Within hybrid DFT (HSE06), rhombohedral Rb2Ag2MgCl6 [No. 166] is found to have a theoretical E_g^dir of 4.08 eV and a theoretical electronic band gap E_g with SOC included of 4.01 eV.
Within r²SCAN+rVV10, triclinic C18H32Cl2N12O4Zn [No. 2] is found to have a theoretical E_g^dir of 4.68 eV.
Within hybrid DFT (HSE06), monoclinic Ca2NbMoO6 [No. 14] is found to have a theoretical E_g^dir of 2.11 eV.
Within GW (G0W0 from r²SCAN), Ho2CdS4 spinel (remark: 4f levels left out) is found to have a theoretical E_g^dir of 2.64 eV, a quasiparticle renormalization factor Z at the VBM of 0.77 and a quasiparticle renormalization factor Z at the CBM of 0.81.
rhombohedral vanadium(II) iodide [No. 166] was studied in hybrid DFT (HSE06), where its theoretical E_g^dir equals 3.74 eV and its theoretical electronic band gap E_g with SOC included equals 3.64 eV.
Within hybrid DFT (HSE06), monoclinic cobalt borate phosphate [No. 8] is found to have a theoretical E_g^dir of 4.59 eV.
trigonal Ac3PaP2N8 [No. 164] was studied in hybrid DFT (HSE06), where its theoretical E_g^dir equals 3.06 eV, its theoretical electronic band gap E_g with SOC included equals 2.89 eV and its theoretical min. direct gap (incl. SOC) equals 2.91 eV.
monoclinic SrCuVSe3 [No. 11] was studied in hybrid DFT (HSE06), where its theoretical E_g^dir equals 1.11 eV.
Within hybrid DFT (HSE06), MnSc2NpO8 [Cmmm] is found to have a theoretical E_g^dir of 2.84 eV.
K3YAs2O6 [P-3m1] was studied in hybrid DFT (HSE06), where its theoretical E_g^dir equals 5.11 eV and its theoretical electronic band gap E_g with SOC included equals 4.74 eV.
BaTi3(BO3)4 [C2] was studied in hybrid DFT (HSE06), where its theoretical E_g^dir equals 1.54 eV.
Within hybrid DFT (HSE06), hexagonal SrBi4Si3O13 [No. 173] is found to have a theoretical E_g^dir of 5.06 eV, a theoretical electronic band gap E_g with SOC included of 4.22 eV and a theoretical min. direct gap (incl. SOC) of 4.31 eV.
Within hybrid DFT (HSE06), monoclinic Bi2CuNbO6 [No. 14] is found to have a theoretical E_g^dir of 2.75 eV, a theoretical electronic band gap E_g with SOC included of 2.19 eV and a theoretical min. direct gap (incl. SOC) of 2.19 eV.
Within r²SCAN+U+rVV10, monoclinic Ag3Fe2Br8 [No. 12] is found to have a theoretical E_g^dir of 0.06 eV.
Within hybrid DFT (HSE06), tetragonal Na2Eu2Ti3O10 [No. 139] is found to have a theoretical E_g^dir of 1.81 eV.
Within hybrid DFT (HSE06), Tl2Ca4O6(CO3) [Imm2] is found to have a theoretical E_g^dir of 3.75 eV, a theoretical electronic band gap E_g with SOC included of 2.51 eV and a theoretical min. direct gap (incl. SOC) of 3.76 eV.
Within hybrid DFT (HSE06), LiMnUS4 [Imma] is found to have a theoretical E_g^dir of 1.04 eV.
rhombohedral EuBN2 [No. 167] was studied in hybrid DFT (HSE06), where its theoretical E_g^dir equals 1.60 eV.
Within hybrid DFT (HSE06), RbTlPuCl6 [P-31c] is found to have a theoretical E_g^dir of 2.27 eV.
orthorhombic NaCaMnO4 [No. 63] was studied in hybrid DFT (HSE06), where its theoretical E_g^dir equals 3.75 eV.
orthorhombic Fr2MnTe2 [No. 72] was studied in hybrid DFT (HSE06), where its theoretical E_g^dir equals 2.90 eV and its theoretical electronic band gap E_g with SOC included equals 2.58 eV.
In the lab, MgSnO3 (phase not stated) shows an optical gap of 3.38 eV (film, direct allowed, spray-deposited from 1:1 Mg:Sn solution, annealed at 500 C, Tauc plot). LiNbO3-type magnesium metastannate was studied in GW (G0W0 from r²SCAN), where its theoretical E_g^dir equals 4.99 eV, its quasiparticle renormalization factor Z at the VBM equals 0.78, its quasiparticle renormalization factor Z at the CBM equals 0.83, its theoretical electronic band gap E_g with SOC included equals 4.87 eV and its theoretical min. direct gap (incl. SOC) equals 4.99 eV.
monoclinic Bi4HgS7 [No. 8] was studied in hybrid DFT (HSE06), where its theoretical E_g^dir equals 1.50 eV, its theoretical electronic band gap E_g with SOC included equals 0.81 eV and its theoretical min. direct gap (incl. SOC) equals 0.83 eV.
Within hybrid DFT (HSE06), triclinic C20H28Ag2N4O10S2 [No. 2] is found to have a theoretical E_g^dir of 3.89 eV and a theoretical electronic band gap E_g with SOC included of 3.64 eV.